hcp Cu(0001), d_slab = 16.5 Å / PBEsol / calculated E_gap 0.00 eV [experiment: bulk Cu (Fm-3m): band gap 0 eV (a metal, no gap)]